First-principles data

layered perovskite Nb₂O₇Sr₂ (Cmc2₁, No. 36), (001) plane strained biaxially by -3%
functional: PET-OMAD-S (machine-learned potential)
strain-induced change in total energy: 13.09 meV atom⁻¹
mean in-plane stress σ∥ (positive = tensile): -4.916 GPa

CsSrCO3F (P-6m2), -3% biaxial strain in the (11-20) plane
functional: PET-OMat-S (machine-learned potential)
strain-induced change in total energy: 8.724 meV atom⁻¹
mean in-plane stress σ∥ (positive = tensile): -2.697 GPa

Cr5B3 (I4/mcm), -1.5% biaxial strain in the (001) plane
functional: PET-MAD-S 1.6 (machine-learned potential)
strain-induced change in total energy: 6.634 meV atom⁻¹
mean in-plane stress σ∥ (positive = tensile): -8.034 GPa

GeMgO₃ (Pbca, No. 61), (001) plane strained biaxially by -2.25%
functional: GGA-PBEsol
strain-induced change in total energy: 7.667 meV atom⁻¹
mean in-plane stress σ∥ (positive = tensile): -4.866 GPa

AlCu₅Ni₆ (Immm, No. 71), under uniaxial strain of -2% in the [010] direction
functional: PET-OMat-S (machine-learned potential)
strain-induced change in total energy: 0.830 meV atom⁻¹
tension-positive uniaxial stress: -1.079 GPa

CdSnTe₄Zn₂ (I4̄, No. 82), +1.5% biaxial strain in (001), no Poisson relaxation
functional: PET-MAD-S 1.6 (machine-learned potential)
strain-induced change in total energy: 3.911 meV atom⁻¹
mean in-plane stress σ∥ (positive = tensile): 1.194 GPa

Cs2KSnOF5 (I4mm), -2.4% uniaxial strain along [110], other dimensions held
functional: CHGNet 0.3.0+D3(BJ) (machine-learned potential)
strain-induced change in total energy: 2.676 meV atom⁻¹
tension-positive uniaxial stress: -1.864 GPa

cubic BaFeO₃ (Pm3̄m, No. 221), under uniaxial strain of -2.4% in the [111] direction
functional: PET-OMat-S (machine-learned potential)
strain-induced change in total energy: 5.364 meV atom⁻¹
tension-positive uniaxial stress: -5.580 GPa

Al₃Fe₅ (Im3̄m, No. 229), (001) plane strained biaxially by +1%
functional: DFT-LDA
strain-induced change in total energy: 2.280 meV atom⁻¹
mean in-plane stress σ∥ (positive = tensile): 3.300 GPa

SSn (Imm2, No. 44), under uniaxial strain of +2% in the [001] direction
functional: vdW-DF3-opt1
strain-induced change in total energy: 1.733 meV atom⁻¹
tension-positive uniaxial stress: 1.174 GPa

tetragonal CaO₃Ti (I4/mcm, No. 140), -4.5% biaxial strain in (001), no Poisson relaxation
functional: GGA-PBEsol
strain-induced change in total energy: 63.58 meV atom⁻¹
mean in-plane stress σ∥ (positive = tensile): -22.58 GPa

CdHg₂MgSe₄ (P3m1, No. 156), (0001) plane strained biaxially by -1%
functional: PET-OMAD-S (machine-learned potential)
strain-induced change in total energy: 1.329 meV atom⁻¹
mean in-plane stress σ∥ (positive = tensile): -0.760 GPa

Sr2Pt4Ga3Al (P-4m2), -1% uniaxial strain along [001]
functional: PET-MAD-S 1.6 (machine-learned potential)
strain-induced change in total energy: 0.257 meV atom⁻¹
tension-positive uniaxial stress: -0.415 GPa

Cd₂Hg₂S₂Se₃Zn (Cm, No. 8), (100) plane strained biaxially by +1%
functional: r2SCAN meta-GGA
strain-induced change in total energy: 1.151 meV atom⁻¹
mean in-plane stress σ∥ (positive = tensile): 0.768 GPa

Br₆Cs₂HgPd (I4/mmm, No. 139), under uniaxial strain of -3% in the [100] direction
functional: r2SCAN meta-GGA
strain-induced change in total energy: 1.897 meV atom⁻¹
tension-positive uniaxial stress: -0.572 GPa

Mo₄S₃SeTe₄ (P3m1, No. 156), (0001) plane strained biaxially by +3%
functional: rev-vdW-DF2
strain-induced change in total energy: 21.82 meV atom⁻¹
mean in-plane stress σ∥ (positive = tensile): 5.171 GPa

Ag₂SeSrTe (P3m1, No. 156), (101̄0) plane strained biaxially by +1.5%
functional: rev-vdW-DF2
strain-induced change in total energy: 2.592 meV atom⁻¹
mean in-plane stress σ∥ (positive = tensile): 0.997 GPa

BaSe₃Ti (P3m1, No. 156), sheared by +4.5% between the [0001] and [112̄0] axes
functional: MS2
strain-induced change in total energy: 4.956 meV atom⁻¹
stress in shear: 1.329 GPa

Sb₄Te₃ (R3̄m, No. 166), sheared by +5.4% between the [112̄0] and [0001] axes
functional: GGA-PBEsol
strain-induced change in total energy: 12.15 meV atom⁻¹
stress in shear: 2.290 GPa

4H-Ag, under uniaxial strain of -2% in the [0001] direction
functional: EAM (force field)
strain-induced change in total energy: 3.175 meV atom⁻¹
tension-positive uniaxial stress: -2.984 GPa

Re₃TaTi (Fmm2, No. 42), -3.6% biaxial strain in (001), no Poisson relaxation
functional: PET-MAD-S 1.6 (machine-learned potential)
strain-induced change in total energy: 65.19 meV atom⁻¹
mean in-plane stress σ∥ (positive = tensile): -21.25 GPa

RuTi₃Zn₂ (P4/mmm, No. 123), under uniaxial strain of +1% in the [001] direction
functional: MACE-MPA-0 (machine-learned potential)
strain-induced change in total energy: 0.500 meV atom⁻¹
tension-positive uniaxial stress: 1.043 GPa

theta-Al2Cu (I4/mcm), -2.4% biaxial strain in the (100) plane
functional: r2SCAN+D3(BJ)
remark: doubtful
strain-induced change in total energy: 12.50 meV atom⁻¹

Mg3Pd4Ga2 (P-3m1), +2.4% biaxial strain in the (0001) plane
functional: HSE06 hybrid DFT
remark: doubtful
strain-induced change in total energy: 11.72 meV atom⁻¹